Calculated properties

r2SCAN meta-GGA run on Rh6ScSiP3 (space group P-6) finished: E_f = -1.0 eV/atom
HSE06 hybrid DFT run on HgCuCs2F6 (space group I4/mmm) finished: calculated band gap = 4.1 eV
r2SCAN meta-GGA run on Ga-1212 GaCu2EuSr2O7 finished: pressure derivative of the band gap = -2.2 meV/GPa, calculated V(dE_g/dV) = 0.27 eV, calculated dE_g^dir/d ln V = 0.10 eV, d ln μ/d ln V of the magnetic moment μ = 0.12, inverse volume compressibility = 124 GPa
r2SCAN meta-GGA run on Ag3Pt2Ba3 (space group Cmcm) finished: E_f = -0.5 eV/atom
r2SCAN+rVV10 run on K2CuCl3 (potassium trichlorocuprate(I)) (space group Pnma) finished: bulk modulus K = 26 GPa
r2SCAN shifted to the HSE06 gap run on ZnMgS2 (space group R3m) finished: RI (long-wavelength limit) = 2.12, ε_∞ = 4.50, refractive index n (λ = 589 nm) = 2.20, long-wavelength birefringence = 0.014, refractive-index anisotropy at 589 nm = 0.019, Abbe number = 21
r2SCAN meta-GGA run on In2Ca (space group P6_3/mmc) finished: interband ε_2 averaged over 800–2500 nm = 13
r2SCAN meta-GGA run on Cu2ZrP2 (space group Cmcm) finished: bare conduction-electron plasma energy E_p = 3.90 eV, minimum Drude plasma frequency over polarization directions = 2.43 eV, ħω of the lowest plasmon = 18.86 eV, solar absorptance α_s (opaque) = 42 %, daylight transmission at 10 nm thickness = 21 %, hyperbolic bandwidth = 0.00 eV